First-principles data

crystal; space group; system; functional; remark; result
gaseous GeMe(OMe); -; name: methoxo(methyl)germanium; binary-encounter-Bethe (BEB) theory on Hartree-Fock orbitals with an ωB97M-V threshold; this method missed its lab check; maximum total electron-impact ionization cross section 10.8 Å²
amorphous mixed oxide of indium, gallium and zinc in the atomic proportions 3:1:1; -; "Zn atom (with a share of the trapped electrons; neighbours O at 1.98, 1.99 and 2.04 Å; nearest metal In at 2.57 Å; 1.54 Å from the defect) at an O vacancy (charge 0; the missing O was bonded to 2 In and 2 Zn; nearest metals Zn at 1.5 Å, In at 1.9 Å, In at 2.3 Å, Zn at 2.3 Å and Zn at 3.5 Å)"; LAK ΔSCF on r2SCAN geometries; "not checked against measurements; a learned potential made the glass; it may ionize in a larger cell"; Zn 2p core-level binding energy shift relative to the Zn average in the defect-free film -0.07 eV
a 6-atom Fe cluster on bare AlN(10-10); -; lowest form found, unreacted with the surface; r2SCAN+rVV10; "this method missed its lab check; a larger cell may hold a lower, longer shape; the flat form isn't level"; "energy gain per atom on clustering of isolated adatoms (positive if clustering is favorable) 0.81 eV; ΔE for detaching one adatom to infinite separation on the surface 0.76 eV; formation energy per atom relative to the bulk metal 1.35 eV; per-atom atomization energy of the supported cluster, to free atoms and the bare surface 3.54 eV; dissociation energy into adsorbed 4-atom and 2-atom clusters 1.36 eV; dissociation energy into adsorbed 3-atom and 3-atom clusters 1.58 eV"
Ti2Ni-type Mg2Pd; -; r2SCAN structure; r2SCAN + Boltzmann transport with a constant mean free path; "this method missed its lab check; the bands' parts of the mean Hall coefficient nearly cancel, so unequal scattering could change even its sign"; weak-field ordinary Hall coefficient at 295 K -0.627 ×10⁻¹⁰ m³/C
wurtzite gallium nitride; P63mc; beryllium-manganese pair (BeGa–MnGa), charge +1, spin 1, about Cs symmetry, nucleus: Ga with 4 N at 1.92 to 2.04 Å, 3.19 Å from the atom with the most spin, mean of 2 alike; DD-PBE0 on HSE06 geometries; the isotropic part lacks core polarization; "isotropic hyperfine parameter a(⁶⁹Ga) 28.1 MHz; dipolar hyperfine coupling T(⁶⁹Ga) (A∥ = A_iso + 2T) 2.44 MHz"
zinc blende gallium arsenide; F-43m; magnesium-hydrogen pair (Mg(Ga)–H(i)), charge -1, spin 1/2, about Cs symmetry, nucleus: As with 3 Ga at 2.41 to 2.42 Å, 1 H at 2.55 Å and 1 Mg at 2.55 Å, 2.55 Å from the atom with the most spin; HSE06; "this charge is never the stable one; not fully relaxed; the isotropic part lacks core polarization; in a test radical the isotropic part was over 25% off the all-electron value"; "⁷⁵As isotropic hyperfine coupling constant a_iso 145 MHz; axial component T of the As-75 hyperfine tensor (A∥ = a_iso + 2T) -4.08 MHz"
Si–N bond cleavage in Si(CH3)(NH2)2-NHSiH3 (a cluster model of SiCN) by H3PO4 together with H3O⁺ in aqueous solution; -; 3 further explicit waters, etchant at 1 mol/L, its parts already together, associative path; ωB97M-V/SMD//B3LYP-D4; this method missed its lab check; "electronic energy of the entrance-channel complex relative to the separated-reactant asymptote -124.0 kJ/mol; ΔE_elec of TS1 (Si-O formation) vs. separated reactants -117.8 kJ/mol; electronic energy ΔE of the first intermediate (an adduct) with the separated reactants as zero -183.4 kJ/mol; electronic energy change from the isolated reactants to transition state 2 (hydrogen transfer) -136.0 kJ/mol; ΔE_el(separated reactants → adduct IM2) -166.0 kJ/mol; ΔE(TS3, Si–N cleavage) relative to isolated reactants -132.4 kJ/mol"
cubic diamond (carbon); -; aluminum-beryllium pair (AlC–BeC), charge -1, atom: Be with 6 C at 1.62 to 1.93 Å and 1 Al at 1.96 Å, part of the defect; HSE06 ΔSCF on r2SCAN geometries; "such values missed their lab check, which had only other elements; one k-point can split like atoms by about 0.3 eV"; Be 1s core-level shift with respect to Be_C in the -2 charge state 5.65 eV
hydroxylated α-Al2O3(0001) surface (15.3 bridging OH/nm²); -; etch step *Al + *OH + HF(g) + H2O(g) → *Al-F + H2O(g) + H2O(g) (HF turning OH into H2O, with H2O as the proton's relay), 1.37 nm² cell; transition-state theory on r2SCAN+rVV10; "not checked against measurements; a lower path may exist; a surface atom is also pulled from its site; the products lie above the transition state"; "log10 of the surface reaction rate constant in s⁻¹ at 25 °C, from the adsorbed state -15.0; log10 of the surface reaction rate constant in s⁻¹ at 250 °C, from the adsorbed state -3.4; log10 of the surface reaction rate constant in s⁻¹ at 600 °C, from the adsorbed state 2.7"
4H-silicon carbide; -; gallium-fluorine pair (Ga(Si)–F(i)), in its lowest form at each charge; HSE06; "the pair may not be bound; its two charges lie on unlike sites or axes; not checked against measurements"; "(0/2-) transition level above the valence band 1.36 eV; pressure derivative of the (0/-2) level position above the valence-band maximum -2 meV/GPa; rate of change with pressure of E_C − E_T for the (0/-2) level 4 meV/GPa"
nickel monoaluminide; Pm-3m; interstitial helium atom (He(i)), most stable site, He next to 1 Ni and 1 Al, He taken from He gas; r2SCAN; not checked against measurements; "solution energy E_sol excluding zero-point energy 5.00 eV; zero-point-corrected energy of solution ΔE_sol 5.10 eV"
SiH2I2* → SiHI2* + H* on Si-terminated IrSi(011) (b < a < c) with 5.1 F nm⁻² preadsorbed; -; 1.57 nm² cell; harmonic transition-state theory on r2SCAN+rVV10//rev-vdW-DF2; "the same calculation in rev-vdW-DF2 missed its lab check on clean surfaces' barriers; the saddle is mainly another motion than the bond's breaking"; common logarithm of the rate constant of the back reaction in s⁻¹ per site, at 300 °C and unit coverages -5.2
TiBr4* + Al* → TiBr3* + AlBr* at the Al-terminated (110) facet of Al3Ti with 17.1 Al per nm² already preadsorbed; -; 1.4 nm² cell; harmonic transition-state theory on RPBE//rev-vdW-DF2; "the surface itself rearranges; the layer rearranges into a higher form than its reference, and a lower one may exist; the path may rise further; only an estimate, as no saddle converged; may be too fast, as any rise to the separated fragments isn't counted"; "log10 of the forward rate constant in s⁻¹ at 200 °C, per site at unit coverages 13.0; log10 of the forward rate constant in s⁻¹ at 300 °C, per site at unit coverages 13.1; log10 of the forward rate constant in s⁻¹ at 400 °C, per site at unit coverages 13.1"
amorphous Ga2O3; -; "Ga atom (bonded to 4 O; 2.87 Å from the defect) at an O vacancy holding two H (charge 0; as two H on metals; the missing O was bonded to 3 Ga; nearest metals Ga at 1.8 Å, Ga at 1.9 Å, Ga at 2.0 Å, Ga at 2.8 Å and Ga at 3.2 Å)"; HSE06 on r2SCAN geometries; "such values missed their lab check; a learned potential made the glass"; ⁷¹Ga QCC (C_Q) 13.7 MHz
α-cristobalite SiO2(101) with 4.9 single silanols per nm²; -; band of the O-H stretch of OH bonded to Hf and Si (one mode per cell) at the reacting site before the step Hf-O-H* + TiCl4 → Hf-O-TiCl3* + HCl (earlier: HfCl4 binds at O-H and loses Cl as HCl, then H2O replaces the grafted group's Cl with OH, releasing HCl (three times)), 1.6 nm² cell; PBEsol; -; ⟨d⟩ of the stretching bonds 0.982 Å
Zn2SnO4 (P4122) with Sb on 6.25% of the Sn sites (7.7×10²⁰ cm⁻³); -; periodic array of neutral dopants, at the undoped r2SCAN lattice, no spin-orbit coupling; r2SCAN; the same calculation in HSE06 missed its lab check; computed shift in bandgap energy from the undoped to the doped crystal (host-like band edges) -0.059 eV